First-principles data

crystal; space group; system; method; remark; result
quartz (silicon dioxide); P3₂21; Zr incorporated on the Si sublattice next to interstitial O (Zr_Si–Oᵢ), N↑ − N↓ equivalent to 1 μB at q = +1 and 0 μB at q = 0; HSE06; "it has rearranged away from the named sites; such values missed their lab check"; "reorganization energy in charge state +1, from the optimized geometry of charge state 0 1.81 eV; reorganization energy in charge state 0, from the optimized geometry of charge state +1 2.94 eV"
beta-Ga2O3; C2/m; N on O's site next to interstitial H, on the O site with 3 Ga neighbours at a mean 1.87 Å, net spin 1 μB at charge +1 and 0 μB at charge 0, in a metastable form at charge 0; HISS; "one charge is never the lowest (negative U); such values missed their lab check"; "reorganization energy in charge state +1, from the optimized geometry of charge state 0 1.18 eV; Huang–Rhys factor S for relaxation in charge state +1 from the geometry of charge state 0 25; effective phonon frequency ħΩ for charge state +1 in the +1/0 configuration coordinate diagram 41 meV; reorganization energy in charge state 0, from the optimized geometry of charge state +1 1.21 eV; Huang–Rhys factor S for relaxation in charge state 0 from the geometry of charge state +1 25; effective phonon frequency ħΩ for charge state 0 in the +1/0 configuration coordinate diagram 44 meV"